Computed values

hexagonal La2O3, Ge-for-La substitution complexed with a N-for-O substitution, charge 0, on the O site with 4 La at 2.37 to 2.45 Å
functional: r²SCAN
remark: such values missed their lab check, which had only other elements
initial-state La 3d binding-energy shift from the perfect crystal (one atom 2.9 Å from the defect's centre): 0.05 eV
initial-state La 3d binding-energy shift from the perfect crystal (mean over 2 atoms 3.1 Å from the defect's centre): 0.03 eV
initial-state La 3d binding-energy shift from the perfect crystal (one atom 3.8 Å from the defect's centre): 0.16 eV
initial-state La 3d binding-energy shift from the perfect crystal (mean over 2 atoms 3.9 Å from the defect's centre): 0.04 eV
initial-state La 3d binding-energy shift from the perfect crystal (mean over 2 atoms 5.6 Å from the defect's centre): -0.36 eV